DFT-r2SCAN predicts that AlBa3N3 (P63/m, No. 176) has a lattice parameter a of 8.152 Å and a unit-cell parameter c of 5.636 Å.
DFT-r2SCAN predicts that Mn5Ta4V (P4/mmm, No. 123) has a lattice parameter a of 3.012 Å, a unit-cell parameter c of 15.04 Å, a density ρ of 12.77 g/cm³, a ⟨d_NN⟩ of 2.600 Å and a minimum interatomic distance of 2.547 Å.
DFT-r2SCAN gives boron at the carbon position in CSi4 (C2, No. 5) (1 out of 8) a lattice parameter a of 11.03 Å, a unit-cell parameter b of 5.026 Å, a unit-cell parameter c of 7.867 Å, an avg. dopant–NN distance (4 neighbors) of 2.019 Å and a ΔV_atom/V_atom of 0.982 %.
DFT-r2SCAN gives Ta substituting for Ti in Ti2CrZn (P4/mmm) (1 in 16) a lattice parameter a of 3.093 Å, a unit-cell parameter c of 6.128 Å, an avg. dopant–NN distance (14 neighbors) of 2.857 Å and a ΔV_atom/V_atom of 0.255 %.
DFT-r2SCAN predicts that PdPt9Al6 (Cm) (close pair) has a lattice parameter a of 10.84 Å, a unit-cell parameter b of 7.961 Å, a unit-cell parameter c of 10.75 Å and a minimum Pd–Pd separation of 2.728 Å.
r2SCAN+D3(BJ) predicts that Nb2ReSe8W (Pmm2, No. 25) has a lattice parameter a of 3.403 Å, a unit-cell parameter b of 12.75 Å and a unit-cell parameter c of 5.838 Å.
DFT-r2SCAN predicts that Cd substituting for Au (next to 4 Al, 1 Au and 5 Mn) in Mn2Au3Al (P4mm) (1 in 12) has a lattice parameter a of 3.453 Å, a unit-cell parameter c of 8.428 Å, an avg. dopant–NN distance (10 neighbors) of 2.883 Å and a ΔV_atom/V_atom of 1.346 %.
DFT-r2SCAN predicts that lithium at the palladium position in Mg4Pd3 (R-3, No. 148) (1 out of 12) has a lattice parameter a of 12.01 Å, a unit-cell parameter c of 5.561 Å, an avg. dopant–NN distance (14 neighbors) of 2.992 Å and a ΔV_atom/V_atom of 1.140 %.
DFT-r2SCAN gives W substituting for Sc in ScZrRh2 (P4/mmm) (1 in 8) a lattice parameter a of 4.473 Å, a unit-cell parameter c of 3.398 Å, an avg. dopant–NN distance (8 neighbors) of 2.859 Å and a ΔV_atom/V_atom of -0.959 %.
DFT-r2SCAN predicts that ordered CdS0.25Se0.25Te0.5 (Amm2, No. 38) has a lattice parameter a of 4.450 Å, a unit-cell parameter b of 8.908 Å and a unit-cell parameter c of 12.50 Å.
DFT-r2SCAN gives Pb3SnTe4 (R-3m, No. 166) a lattice parameter a of 4.591 Å and a unit-cell parameter c of 45.06 Å.
DFT-r2SCAN predicts that Si substituting for Ga (8-fold site) in BaGa3Al4 (P4/mmm) (1 in 24) has a lattice parameter a of 4.579 Å, a unit-cell parameter c of 8.007 Å, an avg. dopant–NN distance (8 neighbors) of 2.647 Å and a ΔV_atom/V_atom of -0.129 %.